* Ge2PbSi in R3m: DFT-PBE density of electronic states g(E) within roughly 0.4 eV on either side of the Fermi level 0.164 states/eV per atom
* Fe2Ni4PdPt in Pmm2, 1 + 1 superlattice: DFT-PBEsol density of electronic states g(E) within roughly 0.4 eV on either side of the Fermi level 0.938 states/eV per atom, spin polarisation near the Fermi level -56.70 %, largest local magnetic moment (spin contribution) 2.990 μ_B
* HgZr3 in Pm-3n: DFT-PBE density of electronic states g(E) within roughly 0.4 eV on either side of the Fermi level 0.793 states/eV per atom
* simple hexagonal tin: revPBE density of electronic states g(E) within roughly 0.4 eV on either side of the Fermi level 0.528 states/eV per atom
* HfN2W in P-6m2: DFT (LDA) density of electronic states g(E) within roughly 0.4 eV on either side of the Fermi level 0.322 states/eV per atom
* FeLi2O2 in P-3m1: r2SCAN+rVV10 density of electronic states g(E) within roughly 0.4 eV on either side of the Fermi level 0.290 states/eV per atom, spin polarisation near the Fermi level -100 %, largest local magnetic moment (spin contribution) 3.622 μ_B
* As2CoMnP2 in P2, 2 + 2 superlattice: DFT-PBEsol density of electronic states g(E) within roughly 0.4 eV on either side of the Fermi level 0.412 states/eV per atom, spin polarisation near the Fermi level -36.23 %, largest local magnetic moment (spin contribution) 0.613 μ_B
* AsIn4N2Sb in Pmm2, 2 + 2 superlattice: r2SCAN+D4 density of electronic states g(E) within roughly 0.4 eV on either side of the Fermi level 0.223 states/eV per atom
* Co2Fe2NiPt in P4mm, 1 + 1 superlattice: DFT-PBE density of electronic states g(E) within roughly 0.4 eV on either side of the Fermi level 1.111 states/eV per atom, spin polarisation near the Fermi level -60.05 %, largest local magnetic moment (spin contribution) 2.705 μ_B
* MgOSe in R3m: DFT-PBE density of electronic states g(E) within roughly 0.4 eV on either side of the Fermi level 0.721 states/eV per atom
* Al4Cu2NbTi in P-4m2: WC density of electronic states g(E) within roughly 0.4 eV on either side of the Fermi level 0.766 states/eV per atom
* HfZrN2 in P-6m2: DFT-PBEsol density of electronic states g(E) within roughly 0.4 eV on either side of the Fermi level 0.247 states/eV per atom
* anti-rutile dititanium nitride: DFT-PBE density of electronic states g(E) within roughly 0.4 eV on either side of the Fermi level 0.522 states/eV per atom
* IrPd in P-6m2, 1 + 1 superlattice: DFT-PBE density of electronic states g(E) within roughly 0.4 eV on either side of the Fermi level 1.667 states/eV per atom, shear modulus (VRH average) 76.27 GPa, Young's modulus (Voigt–Reuss–Hill average) 208.0 GPa, Γ-point frequency of the computational cell's topmost phonon branch 199.1 cm^-1
* Fe2NiPt in P4/mmm, 3 + 3 superlattice: LDA (VWN) density of electronic states g(E) within roughly 0.4 eV on either side of the Fermi level 0.926 states/eV per atom, spin polarisation near the Fermi level -45.92 %, largest local magnetic moment (spin contribution) 2.780 μ_B
* C15 Pd2Sr: DFT-PBE density of electronic states g(E) within roughly 0.4 eV on either side of the Fermi level 0.460 states/eV per atom
* CHf2N in P4/mmm, 1 + 1 superlattice: vdW-DF-cx density of electronic states g(E) within roughly 0.4 eV on either side of the Fermi level 0.223 states/eV per atom
* Hf2Ti2CN in P2, 2 + 2 superlattice: DFT-PBEsol density of electronic states g(E) within roughly 0.4 eV on either side of the Fermi level 0.541 states/eV per atom
* N3NbTaZr in P3m1: DFT-PBE density of electronic states g(E) within roughly 0.4 eV on either side of the Fermi level 0.409 states/eV per atom
* CuNiRu4 in P-3m1, 2 + 2 superlattice: DFT-PBEsol density of electronic states g(E) within roughly 0.4 eV on either side of the Fermi level 1.170 states/eV per atom
* RhPt in P4/nmm, 2 + 2 superlattice: DFT-PBE density of electronic states g(E) within roughly 0.4 eV on either side of the Fermi level 1.530 states/eV per atom, orientationally averaged unscreened plasma frequency 7.276 eV, basal-plane Drude plasma energy ħω_p 7.610 eV, intraband plasma energy for polarisation parallel to the c axis 6.556 eV, direction-averaged ρλ 4.452 10⁻¹⁶ Ω m², ρλ figure of merit for basal-plane transport 3.996 10⁻¹⁶ Ω m²
* CoMnNi2Pd2Pt2 in Pmmm, 2 + 2 superlattice: vdW-DF2 density of electronic states g(E) within roughly 0.4 eV on either side of the Fermi level 1.080 states/eV per atom, spin polarisation near the Fermi level -40.02 %, largest local magnetic moment (spin contribution) 3.676 μ_B
* Pd2GeSi in Pmc21: WC density of electronic states g(E) within roughly 0.4 eV on either side of the Fermi level 0.268 states/eV per atom
* Al2CoPt in P2_1: DFT-PBEsol density of electronic states g(E) within roughly 0.4 eV on either side of the Fermi level 0.642 states/eV per atom, spin polarisation near the Fermi level -22.72 %, largest local magnetic moment (spin contribution) 0.526 μ_B
* AsCdMg2P in P-4m2, 4 + 4 superlattice: DFT-PBEsol (remark: doubtful: differences from other cells or methods may come from unequal k-meshes, smearings or other settings) density of electronic states g(E) within roughly 0.4 eV on either side of the Fermi level 0.136 states/eV per atom
* NTaTi in Cmmm: LAK density of electronic states g(E) within roughly 0.4 eV on either side of the Fermi level 0.512 states/eV per atom
* HfS2SeTeZr in Cm, 1 + 1 superlattice: DFT (LDA) density of electronic states g(E) within roughly 0.4 eV on either side of the Fermi level 0.197 states/eV per atom
* N2TiZr in P-3m1, 4 + 4 superlattice: DFT-PBE density of electronic states g(E) within roughly 0.4 eV on either side of the Fermi level 0.351 states/eV per atom
* Li2Mg2BiAs in P21/m, 4 + 4 superlattice: DFT (LDA) density of electronic states g(E) within roughly 0.4 eV on either side of the Fermi level 0.134 states/eV per atom
* AsPTa2 in Imm2: DFT (LDA) density of electronic states g(E) within roughly 0.4 eV on either side of the Fermi level 0.213 states/eV per atom
* As2Au2EuSr in P-3m1: DFT-PBEsol density of electronic states g(E) within roughly 0.4 eV on either side of the Fermi level 0.851 states/eV per atom, spin polarisation near the Fermi level 68.69 %, largest local magnetic moment (spin contribution) 6.563 μ_B
* Co2IrPtSi4 in Pm, 1 + 1 superlattice: WC density of electronic states g(E) within roughly 0.4 eV on either side of the Fermi level 0.349 states/eV per atom